A Zr dopant on an In site (Zr<sub>In</sub>) in InN (in the q = +1 charge state) was studied in GGA-PBEsol, where its distance from Zr to N (the 4 nearest N) equals 2.08 Å.
A C atom (in C10H9Ni; bonded to H, 2 C and Ni; one of 4 alike) of reacted NiCp2 (split into C10H9Ni (on Mo) and H (on Mo)) on pristine molybdenum (110) substrate (areal coverage of 0.89 per square nanometer) was studied in RPBE ΔSCF on r2SCAN+rVV10 geometries (remark: its lab check passed, but had no case like this; other products may be lower), where its core-level C 1s binding energy (from the Fermi level, calibrated to one measured line) equals 284.13 eV.
Within r2SCAN with HSE06 band edges, a Ni dopant on a Zn site (Ni<sub>Zn</sub>) in MgSe<sub>4</sub>Zn<sub>3</sub> [P-43m, cubic] (chemically ordered alloy) (remark: such peaks were too low in GaN; this method missed its lab check on levels) is found to have an emission peak if radiative (hole capture at charge -1) of 1.81 eV.
Within ωB97M-V//ωB97X-D3(BJ), the gas-phase dissociative electron attachment e⁻ + BH(tBu)2 → BH(tBu) + tBu⁻ (remark: not checked against measurements) is found to have a thermochemical threshold energy at 0 K of 4.17 eV.
Be on Ni's site in Ni2Al3 [P-3m1] was studied in RPBE on r2SCAN geometries (remark: not checked against measurements), where its solution energy (against bulk Be and bulk Ni) equals 1.32 eV.
The reaction Hf(CH3COO)* + 3 Cl* → Hf vacancy + HfCl3(CH3COO)(g) at a top Hf atom (originally bonded to 4 O and 3 Cl) on m-HfO<sub>2</sub>(-111) chlorinated to 9.2 Cl per nm² (1.31 nm² surface cell) was studied in r2SCAN+rVV10 (remark: not checked against measurements; includes the strain of a crowded layer; may include a rearrangement of the surface), where its desorption energy of the etch product equals 2.43 eV.
an N vacancy plus F close to the interface between Al<sub>2</sub>SiO<sub>5</sub> and the (0001) face of GaN (at a depth of 0.8 Å in GaN, measured from interface 2 between its N face (000-1) and Al<sub>2</sub>SiO<sub>5</sub>) was studied in HSE (remark: one site in one model; a metastable level; includes a wider rearrangement of the stack; its depth differs with its charge; this method missed its lab check), where its transition level above valence band of GaN (+1/0) equals 1.16 eV.
Within ωB97M-V/C-PCM//B3LYP-D4, the aqueous cleavage of the Hf-O bond of Hf(OH)3-OZr(OH)3 (a cluster model of doped or mixed HfO2) by H2O2 (keeping its O-O bond) (3 further explicit waters, etchant at 1 mol/L, a path on which the metal first binds the new group) (remark: this method missed its lab check; in ωB97M-V/SMD it lies below a neighboring minimum, so is no barrier from that side; includes the metal's uptake of water; the metal may hold too few waters; forms with a further bridge, which can be much lower, were left out) is found to have a Gibbs energy of the third transition state relative to the separated reactants (H transfer, 25 °C) of -159.8 kJ/mol.
A Sc–S defect pair (Sc<sub>Al</sub>–S<sub>N</sub>) in AlN (most stable configuration of each charge state) was studied in HSE (remark: not checked against measurements), where its change in formation energy at a hydrostatic volume change of -1.5% (charge 0) equals 398 meV, its change in formation energy at a hydrostatic volume change of +1.5% (charge 0) equals -388 meV, its change in formation energy at -2% biaxial strain in the (001) plane (charge 0) equals 888 meV, its change in formation energy at +2% biaxial strain in the (001) plane (charge 0) equals -878 meV, its change in formation energy at -1% strain under uniaxial stress along [100] in the most favourable orientation (charge 0) equals 142 meV and its change in formation energy at +1% strain under uniaxial stress along [100] in the most favourable orientation (charge 0) equals -179 meV.
Within LAK on r2SCAN geometries, a Ga atom (bonded to 4 O; 2.61 Å from the defect) at interstitial H (charge +1; as a hydroxyl; nearest metals Ga at 2.5 Å, In at 2.6 Å, Ga at 2.6 Å, Ga at 2.7 Å and In at 2.8 Å) in amorphous ternary oxide containing indium and gallium in a mole ratio of 1 to 1 (remark: such values missed their lab check; a learned potential made the glass; includes a lasting rearrangement of the glass) is found to have a quadrupole coupling C_Q of ⁷¹Ga of 7.3 MHz.
Within G0W0@ωB97X-D3(BJ)//ωB97X-D3(BJ), gaseous Ga(MeCp)Me (name: methyl(methylcyclopentadienyl)gallium) (remark: not checked against measurements) is found to have a binding energy of occupied level 19 (counted from the highest, with levels of like energy grouped) of 22.1 eV, a binding energy of occupied level 20 (counted from the highest, with levels of like energy grouped) of 23.8 eV, a binding energy of occupied level 21 (counted from the highest, with levels of like energy grouped) of 25.3 eV and a binding energy of occupied level 22 (counted from the highest, with levels of like energy grouped) of 26.9 eV.
Within r2SCAN+rVV10, a shorted capacitor of polar (Pca21) Hf0.5Zr0.5O2 (001) between N-ended TiN(111) electrodes (8 cation planes thick, ordered alloy, rock-salt TiN strained to fit the film, abrupt single-domain model, polarization counted from cubic fluorite, with 1/2 O removed for each outermost cation at its top interface, polarized away from the top interface, at the interface that the polarization points toward) (remark: not checked against measurements; the film reconstructed here) is found to have an areal density of contacts from the film's O to the electrode's Ti of 1.3 per nm², a shortest length of contacts from the film's O to the electrode's Ti of 2.00 Å, a mean length of contacts from the film's O to the electrode's Ti of 2.00 Å, an areal density of contacts from the film's Hf to the electrode's N of 6.3 per nm², a shortest length of contacts from the film's Hf to the electrode's N of 2.25 Å and a mean length of contacts from the film's Hf to the electrode's N of 2.54 Å.